Computed values

Calculations on H interstitial at the Cd-core 30° Shockley partial dislocation in cubic CdTe (F-43m, #216) (Burgers vector 1/6⟨112⟩, line along ⟨110⟩, glide plane (111), core structure: glide set, unreconstructed, one defect per 18.5 Å of line) with r²SCAN yield a nearest-neighbour distance of H in the bulk, charge state +1 of 1.67 angstrom and a Löwdin charge of H in the bulk, charge state +1 of -0.06 e.